{"formula": "the reaction Si2* → 2 Si* on Mo(321)", "xc": "optB88-vdW//rev-vdW-DF2", "remark": "not checked against measurements; an adsorbate's atoms are at most weakly bonded to each other", "energy change of the surface reaction, each species adsorbed on its own [eV]": -0.19}
{"formula": "CH3CHCH2(a) → CH3CHCH(a) + H(a) on the Ru(0001) facet", "xc": "r²SCAN+rVV10//rev-vdW-DF2", "remark": "not checked against measurements", "energy change of the surface reaction, each species adsorbed on its own [eV]": -0.39}